DFT results

Calculations on a neutral nitrogen vacancy (site 5 of 5) in Nb₅WCN₅ [Cm] (36-atom host supercell) with PBEsol yield an average DOS within approximately ±0.4 eV of the Fermi level of 0.299 states/eV per atom.

Calculations on the (110) surface of Rh₂NiAl [Fm3̄m] (film thickness 6.2 Å) with PBEsol yield a work function Φ of 5.0 eV.

With r2SCAN, we obtain for TiNi3Al6 [Amm2] a volume of 13 A^3/atom.

With rVV10, we obtain for a silicon atom occupying a carbon lattice site in Hf₄C₂SbTe [P6̄m2] (site fraction 1/8) an average DOS within approximately ±0.4 eV of the Fermi level of 0.365 states/eV per atom.